{"formula": "ZrNbN(100) surface", "sg": "P4/nmm, no. 129", "case": "6.6 Å slab", "xc": "HSE06", "work function φ [eV]": 3.10}
{"formula": "Zr2Zn3(001) surface", "sg": "Cmcm, no. 63", "case": "4.2 Å slab", "xc": "r2SCAN+SOC", "work function φ [eV]": 3.94}
{"formula": "Mg2PdBi(110) surface", "sg": "P4/mmm, no. 123", "case": "4.6 Å slab", "xc": "r2SCAN", "work function φ [eV]": 3.90}
{"formula": "Y5TeSe5", "sg": "C2/m", "case": "(010) surface, 8.6 Å film", "xc": "PBEsol", "work function φ [eV]": 3.07}
{"formula": "AuAgIn(110) surface", "sg": "I4mm, no. 107", "case": "11.2 Å slab", "xc": "HSE06", "remark": "doubtful", "work function φ [eV]": 4.33}
{"formula": "Ag3Cu(11-20) surface", "sg": "P-6m2, no. 187", "case": "5.6 Å slab", "xc": "r2SCAN", "work function φ [eV]": 4.16}
{"formula": "Co3Ni(10-10) surface", "sg": "P63/mmc, no. 194", "case": "8.5 Å slab", "xc": "HISS", "remark": "doubtful: the cells may be in different spin or electronic states, so their differences needn't come from the stated change", "work function φ [eV]": 4.45}
{"formula": "Ni8Cu(110) surface", "sg": "I4/mmm, no. 139", "case": "20.8 Å slab", "xc": "PBEsol", "work function φ [eV]": 5.06}